Computed values

Fe$_{3}$Pt$_{2}$PdNi$_{6}$ (space group Pmm2, orthorhombic) was studied in SevenNet-0 (machine-learned potential) (remark: without LO-TO splitting), where its top optical phonon equals 225 cm-1.
Within MACE-MPA-0 (machine-learned potential), B2 CuZr (+4.5% uniaxial strain along [111]) (remark: without LO-TO splitting) is found to have a top optical phonon of 137 cm-1.
Within DFT-PBEsol, Ti$_{4}$Al$_{3}$ (space group P6/mmm, hexagonal) (remark: without LO-TO splitting) is found to have a top optical phonon of 500 cm-1.
Fe5RuPd4 (space group Cmmm) was studied in MACE-MPA-0 (machine-learned potential) (remark: without LO-TO splitting), where its top optical phonon equals 201 cm-1.
MnNi2Al3 (space group P4/mmm) was studied in SevenNet-l3i5 (machine-learned potential) (remark: not the ground state; without LO-TO splitting), where its top optical phonon equals 357 cm-1.
Within MACE-MPA-0 (machine-learned potential), TiSi$_{3}$NbC$_{5}$ (space group P3m1, trigonal) (remark: without LO-TO splitting) is found to have a top optical phonon of 771 cm-1.
C4H12Br6O4Ta2 (space group P-1) was studied in HSE06+D3(BJ) (remark: without LO-TO splitting), where its top optical phonon equals 3197 cm-1.
CrFe5Tl2 (space group I4/mmm) was studied in DFT-r2SCAN (remark: doubtful; without LO-TO splitting), where its top optical phonon equals 261 cm-1.
CoTi$_{2}$O$_{4}$ (space group Fd$\bar{3}$m, cubic) was studied in MACE-MPA-0 (machine-learned potential) (remark: without LO-TO splitting), where its top optical phonon equals 489 cm-1.
Within HSE06+D3, C$_{8}$O$_{4}$Te$_{2}$ (space group Pnnm, orthorhombic) (+3% biaxial strain in the (001) plane) (remark: without LO-TO splitting) is found to have a top optical phonon of 1899 cm-1.
Within DFT (LDA), Ba$_{2}$Zr$_{2}$S$_{5}$ (space group P4/mmm, tetragonal) (remark: without LO-TO splitting) is found to have a top optical phonon of 457 cm-1.
Within DFT-PBEsol, Hg$_{3}$PdGa$_{2}$Al$_{3}$ (space group P$\bar{6}$2m, hexagonal) (remark: without LO-TO splitting) is found to have a top optical phonon of 249 cm-1.
Within DFT-PBEsol, Ni$_{4}$Cu$_{3}$ (space group I4/mmm, tetragonal) (remark: without LO-TO splitting) is found to have a top optical phonon of 291 cm-1.
Within SevenNet-0 (machine-learned potential), Sc5CoGa4 (space group P4/mmm) (remark: without LO-TO splitting) is found to have a top optical phonon of 206 cm-1.
Within PET-OMAD-S (machine-learned potential), Ta2ZnC (space group R-3m) (remark: without LO-TO splitting) is found to have a top optical phonon of 698 cm-1.
Cs3RbOI2 (space group Immm) was studied in AM05 (remark: without LO-TO splitting), where its top optical phonon equals 215 cm-1.
Within DFT-PBEsol, MgInSnSb (space group P4mm, tetragonal) (remark: without LO-TO splitting) is found to have a top optical phonon of 205 cm-1.
Hf2ZrNi4Sb4 (space group I-42m) was studied in DFT-PBEsol (remark: without LO-TO splitting), where its top optical phonon equals 253 cm-1.
Within MACE-MPA-0 (machine-learned potential), Sr$_{2}$RuSe$_{4}$ (space group I4/mmm, tetragonal) (remark: without LO-TO splitting) is found to have a top optical phonon of 227 cm-1.
Hf$_{2}$ZrSn$_{2}$Se$_{10}$ (space group P$\bar{3}$m1, trigonal) was studied in PET-MAD-S 1.6+D3(BJ) (machine-learned potential) (remark: without LO-TO splitting), where its top optical phonon equals 266 cm-1.
CuGa$_{2}$Te$_{4}$ (space group P$\bar{4}$2m, tetragonal) was studied in DFT-PBEsol (remark: without LO-TO splitting), where its top optical phonon equals 227 cm-1.
Ca$_{2}$Ti$_{2}$SnO$_{8}$ (space group C2/m, monoclinic) was studied in rigid-ion Morse (force field) (remark: without LO-TO splitting), where its top optical phonon equals 790 cm-1.
Within PET-MAD-S 1.6+D3(BJ) (machine-learned potential), LiIn$_{2}$AsS$_{2}$ (space group I$\bar{4}$m2, tetragonal) (remark: without LO-TO splitting) is found to have a top optical phonon of 382 cm-1.
Within HSEsol, Ta$_{2}$Mo$_{3}$ (space group I4/mmm, tetragonal) (remark: without LO-TO splitting) is found to have a top optical phonon of 278 cm-1.